Q: What does DFT (r2SCAN) give for Ni2MgCe2 (P4/mbm, no. 127)?
A: The wavelength (dip in reflectance) is 480 nm and the reflectance (dip in reflectance) is 53 %.

Task: estimate the DFT (r2SCAN) result for LaAsO (P2_1/m, no. 11).
Answer: wavelength (dip in reflectance) 620 nm and reflectance (dip in reflectance) 18 %

Task: estimate the DFT (r2SCAN) result for Ba3Ag4Al4 (I-43m).
Answer: wavelength (dip in reflectance) 420 nm and reflectance (dip in reflectance) 46 %

Task: estimate the DFT (r2SCAN) result for Ni2CoSc3 (P4/mmm, no. 123).
Answer: wavelength (dip in reflectance) 560 nm and reflectance (dip in reflectance) 38 %

Task: estimate the DFT (r2SCAN) result for AuSb (P63/mmc).
Answer: wavelength (dip in reflectance) 400 nm and reflectance (dip in reflectance) 56 %

Task: estimate the DFT (r2SCAN) result for Pd6CaSb4 (P-6m2, no. 187).
Answer: wavelength (dip in reflectance) 450 nm and reflectance (dip in reflectance) 35 %

Task: estimate the DFT (r2SCAN) result for Au2NbTi3C2 (P3m1, no. 156).
Answer: wavelength (dip in reflectance) 570 nm and reflectance (dip in reflectance) 46 %

Task: estimate the r²SCAN+rVV10 result for Sr4As (Pm-3m).
Answer: wavelength (dip in reflectance) 600 nm and reflectance (dip in reflectance) 31 %

Q: What does DFT (r2SCAN) give for InZnZr4 (C2/m, no. 12)?
A: The wavelength (dip in reflectance) is 560 nm and the reflectance (dip in reflectance) is 49 %.

Task: estimate the DFT (r2SCAN) result for Rh2Mg4GeSi (P-6m2, no. 187).
Answer: wavelength (dip in reflectance) 680 nm and reflectance (dip in reflectance) 52 %

Q: What does DFT (r2SCAN) give for antiperovskite InSc3C (Pm-3m, no. 221)?
A: The wavelength (dip in reflectance) is 700 nm and the reflectance (dip in reflectance) is 41 %.

Q: What does DFT (r2SCAN) give for PdNi2S4 (Fd-3m, no. 227)?
A: The wavelength (dip in reflectance) is 460 nm and the reflectance (dip in reflectance) is 41 %.